Computed values

Hf₂GeSi₃N₈ [Pm] was studied in PET-OMat-S (machine-learned potential) (remark: doubtful: the cell and its end members may not have kept one structure), where its energy relative to the composition-weighted average of Ge₃Si₃N₈ and Hf₃Si₃N₈ in their Pm forms equals -9.188 meV per atom.